First-principles data

Formula; Space group; Theory; Remark; Energy of mixing from Sb2S3 and P2S3 in the Pnma structure [meV/atom]
SbP3S6; Pmc2_1; PET-OMAD-S (machine-learned potential); doubtful: it includes the strain energy of another functional's geometry; 29.13